DFT results

Y2ScH3O3 (Imm2), temperature: 300; Boltzmann equation in r²SCAN; mean phonon thermal conductivity at room temperature calculated with the r2SCAN functional 12.6 W/mK; worst-direction phonon thermal conductivity k_ph at room temperature (Boltzmann transport, r2SCAN) 12.40 W/mK; ratio of maximum to minimum directional lattice thermal conductivity at room temperature from the Boltzmann transport equation with the r2SCAN functional 1.03; r2SCAN BTE mode-averaged phonon linewidth normalized by frequency at room temperature 1.91 %; fraction of the phonon thermal conductivity carried by interband tunneling at room temperature (r2SCAN BTE) 2.18 %
BaRb₅CsSi₈O₂₀ (#6), temperature: 300; Boltzmann equation in r²SCAN; mean phonon thermal conductivity at room temperature calculated with the r2SCAN functional 0.50 W/mK; worst-direction phonon thermal conductivity k_ph at room temperature (Boltzmann transport, r2SCAN) 0.45 W/mK; ratio of maximum to minimum directional lattice thermal conductivity at room temperature from the Boltzmann transport equation with the r2SCAN functional 1.21; r2SCAN BTE mode-averaged phonon linewidth normalized by frequency at room temperature 5.80 %; fraction of the phonon thermal conductivity carried by interband tunneling at room temperature (r2SCAN BTE) 55.00 %
ZnCdTeS (#160), temperature: 300; Boltzmann equation in r²SCAN; mean phonon thermal conductivity at room temperature calculated with the r2SCAN functional 10.3 W/mK; worst-direction phonon thermal conductivity k_ph at room temperature (Boltzmann transport, r2SCAN) 8.31 W/mK; ratio of maximum to minimum directional lattice thermal conductivity at room temperature from the Boltzmann transport equation with the r2SCAN functional 1.36; r2SCAN BTE mode-averaged phonon linewidth normalized by frequency at room temperature 1.07 %; fraction of the phonon thermal conductivity carried by interband tunneling at room temperature (r2SCAN BTE) 0.64 %
TaHf₃CaBa₂KO₁₂ (#1), temperature: 300; Boltzmann equation in r²SCAN; mean phonon thermal conductivity at room temperature calculated with the r2SCAN functional 1.9 W/mK; worst-direction phonon thermal conductivity k_ph at room temperature (Boltzmann transport, r2SCAN) 1.76 W/mK; ratio of maximum to minimum directional lattice thermal conductivity at room temperature from the Boltzmann transport equation with the r2SCAN functional 1.15; r2SCAN average phonon linewidth-to-frequency ratio at room temperature 5.2 %; fraction of the phonon thermal conductivity carried by interband tunneling at room temperature (r2SCAN BTE) 38.97 %
Mg7Ge2Bi2 (P-4m2), temperature: 300; Boltzmann equation in r²SCAN; mean phonon thermal conductivity at room temperature calculated with the r2SCAN functional 1.26 W/mK; worst-direction phonon thermal conductivity k_ph at room temperature (Boltzmann transport, r2SCAN) 0.96 W/mK; ratio of maximum to minimum directional lattice thermal conductivity at room temperature from the Boltzmann transport equation with the r2SCAN functional 1.46; r2SCAN BTE mode-averaged phonon linewidth normalized by frequency at room temperature 2.44 %; fraction of the phonon thermal conductivity carried by interband tunneling at room temperature (r2SCAN BTE) 23.13 %
wurtzite MgS (#186), temperature: 300; Boltzmann equation in r²SCAN; mean phonon thermal conductivity at room temperature calculated with the r2SCAN functional 40.6 W/mK; worst-direction phonon thermal conductivity k_ph at room temperature (Boltzmann transport, r2SCAN) 39.85 W/mK; ratio of maximum to minimum directional lattice thermal conductivity at room temperature from the Boltzmann transport equation with the r2SCAN functional 1.06; r2SCAN BTE mode-averaged phonon linewidth normalized by frequency at room temperature 0.63 %; fraction of the phonon thermal conductivity carried by interband tunneling at room temperature (r2SCAN BTE) 0.18 %
GdSiBO₅ (#14), temperature: 300; Boltzmann equation in r²SCAN (remark: without scattering by spins); mean phonon thermal conductivity at room temperature calculated with the r2SCAN functional 8.3 W/mK; worst-direction phonon thermal conductivity k_ph at room temperature (Boltzmann transport, r2SCAN) 7.51 W/mK; ratio of maximum to minimum directional lattice thermal conductivity at room temperature from the Boltzmann transport equation with the r2SCAN functional 1.23
Cs4ZnSnSb2Te2 (Pccm), temperature: 300; Boltzmann equation in r²SCAN; mean phonon thermal conductivity at room temperature calculated with the r2SCAN functional 0.54 W/mK; worst-direction phonon thermal conductivity k_ph at room temperature (Boltzmann transport, r2SCAN) 0.32 W/mK; ratio of maximum to minimum directional lattice thermal conductivity at room temperature from the Boltzmann transport equation with the r2SCAN functional 2.83; r2SCAN BTE mode-averaged phonon linewidth normalized by frequency at room temperature 3.84 %; fraction of the phonon thermal conductivity carried by interband tunneling at room temperature (r2SCAN BTE) 13.65 %
Gd₂O₂Te (#139), temperature: 300; Boltzmann equation in r²SCAN (remark: without scattering by spins); mean phonon thermal conductivity at room temperature calculated with the r2SCAN functional 4.9 W/mK; worst-direction phonon thermal conductivity k_ph at room temperature (Boltzmann transport, r2SCAN) 1.97 W/mK; ratio of maximum to minimum directional lattice thermal conductivity at room temperature from the Boltzmann transport equation with the r2SCAN functional 3.25
Al₂CTe (#122), temperature: 300; Boltzmann equation in r²SCAN; mean phonon thermal conductivity at room temperature calculated with the r2SCAN functional 20.6 W/mK; worst-direction phonon thermal conductivity k_ph at room temperature (Boltzmann transport, r2SCAN) 19.52 W/mK; ratio of maximum to minimum directional lattice thermal conductivity at room temperature from the Boltzmann transport equation with the r2SCAN functional 1.16; r2SCAN BTE mode-averaged phonon linewidth normalized by frequency at room temperature 0.49 %; fraction of the phonon thermal conductivity carried by interband tunneling at room temperature (r2SCAN BTE) 0.82 %
Ta9Ir8AuGa2Si7 (I-4m2), temperature: 300; Boltzmann equation in r²SCAN; mean phonon thermal conductivity at room temperature calculated with the r2SCAN functional 26.0 W/mK; r2SCAN BTE mode-averaged phonon linewidth normalized by frequency at room temperature 0.28 %
InZnBiCs₄Te₃ (#28), temperature: 300; Boltzmann equation in r²SCAN; mean phonon thermal conductivity at room temperature calculated with the r2SCAN functional 0.40 W/mK; worst-direction phonon thermal conductivity k_ph at room temperature (Boltzmann transport, r2SCAN) 0.24 W/mK; ratio of maximum to minimum directional lattice thermal conductivity at room temperature from the Boltzmann transport equation with the r2SCAN functional 2.80; r2SCAN BTE mode-averaged phonon linewidth normalized by frequency at room temperature 4.36 %; fraction of the phonon thermal conductivity carried by interband tunneling at room temperature (r2SCAN BTE) 19.77 %
Cs4ZnSnBi2Te2 (Pccm), temperature: 300; Boltzmann equation in r²SCAN; mean phonon thermal conductivity at room temperature calculated with the r2SCAN functional 0.40 W/mK; worst-direction phonon thermal conductivity k_ph at room temperature (Boltzmann transport, r2SCAN) 0.22 W/mK; ratio of maximum to minimum directional lattice thermal conductivity at room temperature from the Boltzmann transport equation with the r2SCAN functional 2.98; r2SCAN BTE mode-averaged phonon linewidth normalized by frequency at room temperature 4.92 %; fraction of the phonon thermal conductivity carried by interband tunneling at room temperature (r2SCAN BTE) 17.38 %
YCs₃Sb₂ (#72), temperature: 300; Boltzmann equation in r²SCAN; mean phonon thermal conductivity at room temperature calculated with the r2SCAN functional 0.47 W/mK; worst-direction phonon thermal conductivity k_ph at room temperature (Boltzmann transport, r2SCAN) 0.37 W/mK; ratio of maximum to minimum directional lattice thermal conductivity at room temperature from the Boltzmann transport equation with the r2SCAN functional 1.84; r2SCAN BTE mode-averaged phonon linewidth normalized by frequency at room temperature 4.02 %; fraction of the phonon thermal conductivity carried by interband tunneling at room temperature (r2SCAN BTE) 16.35 %
CuPt-ordered AlGaAs₂, temperature: 300; Boltzmann equation in r²SCAN; mean phonon thermal conductivity at room temperature calculated with the r2SCAN functional 42.8 W/mK; worst-direction phonon thermal conductivity k_ph at room temperature (Boltzmann transport, r2SCAN) 38.16 W/mK; ratio of maximum to minimum directional lattice thermal conductivity at room temperature from the Boltzmann transport equation with the r2SCAN functional 1.18; r2SCAN BTE mode-averaged phonon linewidth normalized by frequency at room temperature 0.32 %; fraction of the phonon thermal conductivity carried by interband tunneling at room temperature (r2SCAN BTE) 0.14 %; vs experiment: Al0.5Ga0.5As (alloy, F-43m): thermal conductivity = 11 W/(m K) (alloy)
rhombohedral AlLaO₃ (#167), temperature: 300; Boltzmann equation in r²SCAN; mean phonon thermal conductivity at room temperature calculated with the r2SCAN functional 10.2 W/mK; worst-direction phonon thermal conductivity k_ph at room temperature (Boltzmann transport, r2SCAN) 9.49 W/mK; ratio of maximum to minimum directional lattice thermal conductivity at room temperature from the Boltzmann transport equation with the r2SCAN functional 1.21; r2SCAN BTE mode-averaged phonon linewidth normalized by frequency at room temperature 2.06 %; fraction of the phonon thermal conductivity carried by interband tunneling at room temperature (r2SCAN BTE) 7.36 %; vs experiment: thermal conductivity = 0.32 W/(cm K) (single crystal, substrate at superconducting YBCO bolometer operating temperature)